[PBEsol on rescaled r²SCAN geometries] NiAl (nickel monoaluminide) (Pm-3m), freestanding 0.81 nm thick membrane with (110) surface orientation, made, 4-layer slab at 300 K, current in the [1-10] direction (remark: not checked against measurements): ballistic conductance per width = 11.3 G₀/nm, ballistic conductance per cross-sectional area = 1.08 ×10¹⁵ S/m², ratio to the bulk's ballistic conductance per area = 1.05, ratio to the bulk's conductivity (at the same constant relaxation time) = 0.917
[RPBE on rescaled r²SCAN geometries] Ag (elemental silver) (Fm-3m), freestanding 4.03 nm thick membrane with (111) surface orientation, made, 17-layer slab at 300 K, current in the [1-21] direction (remark: not checked against measurements): ballistic conductance per width (Fermi level shifted by -0.2 eV) = 42.2 G₀/nm, ballistic conductance per width (Fermi level shifted by -0.1 eV) = 42.6 G₀/nm, ballistic conductance per width (Fermi level shifted by +0.1 eV) = 43.0 G₀/nm, ballistic conductance per width (Fermi level shifted by +0.2 eV) = 43.2 G₀/nm
[PBEsol + non-self-consistent spin-orbit coupling on rescaled r²SCAN geometries] Mo2N (I41/amd), free-standing 0.79 nm thick (001) film, 12 atomic layers, 300 K, current along the more conductive in-plane <100> axis (remark: not checked against measurements): ballistic conductance per width (Fermi level shifted by -0.2 eV) = 7.99 G₀/nm, ballistic conductance per width (Fermi level shifted by -0.1 eV) = 7.94 G₀/nm, ballistic conductance per width (Fermi level shifted by +0.1 eV) = 7.21 G₀/nm, ballistic conductance per width (Fermi level shifted by +0.2 eV) = 7.31 G₀/nm
[RPBE on rescaled r²SCAN geometries] NiSi2 (nickel disilicide) (Fm-3m), freestanding 1.24 nm thick membrane with (111) surface orientation, made, atomic layers: 12, termination: Si on Ni (both faces), unrelaxed first interlayer spacing: 0.78 Å, temperature: 300 K, current direction: [10-1] (remark: not checked against measurements): ballistic conductance per width = 8.81 G₀/nm, ballistic conductance per cross-sectional area = 0.540 ×10¹⁵ S/m², ratio to the bulk's ballistic conductance per area = 0.906, ratio to the bulk's conductivity (at the same constant relaxation time) = 0.786
[PBEsol on rescaled r²SCAN geometries] Al3Sc (scandium trialuminide) (Pm-3m), freestanding 1.88 nm thick membrane with (110) surface orientation, made, 13 atomic layers, Al-terminated on both sides, T = 300 K, transport along [1-10] (remark: not checked against measurements): ballistic conductance per width = 10.1 G₀/nm, ballistic conductance per cross-sectional area = 0.417 ×10¹⁵ S/m², ratio to the bulk's ballistic conductance per area = 0.724, ratio to the bulk's conductivity (at the same constant relaxation time) = 0.433
[RPBE on rescaled r²SCAN geometries] Ir (Fm-3m), free-standing 4.04 nm thick (100) film, 21 atomic layers, 300 K, current along [001] (remark: not checked against measurements; a lower magnetic state may have been missed): ballistic conductance per width = 91.4 G₀/nm, ballistic conductance per cross-sectional area = 1.73 ×10¹⁵ S/m², ratio to the bulk's ballistic conductance per area = 0.863, ratio to the bulk's conductivity (at the same constant relaxation time) = 0.729
[RPBE on rescaled r²SCAN geometries] Rh (Fm-3m), free-standing 1.76 nm thick (111) film, 8 atomic layers, with 8 O atoms/nm² adsorbed in an ordered layer on the top face, 300 K, current along [1-21] (remark: not checked against measurements; functionals differ widely on its moments): ballistic conductance per width = 35.1 G₀/nm, ballistic conductance per cross-sectional area = 1.53 ×10¹⁵ S/m², ratio to the bulk's ballistic conductance per area = 0.677, ratio to the bulk's conductivity (at the same constant relaxation time) = 0.481
[RPBE on rescaled r²SCAN geometries] ZrN (zirconium mononitride) (Fm-3m), freestanding 0.49 nm thick membrane with (110) surface orientation, made, 3-layer slab at 300 K, current in the [1-10] direction (remark: not checked against measurements): ballistic conductance per width (Fermi level shifted by -0.2 eV) = 5.07 G₀/nm, ballistic conductance per width (Fermi level shifted by -0.1 eV) = 5.14 G₀/nm, ballistic conductance per width (Fermi level shifted by +0.1 eV) = 5.50 G₀/nm, ballistic conductance per width (Fermi level shifted by +0.2 eV) = 5.79 G₀/nm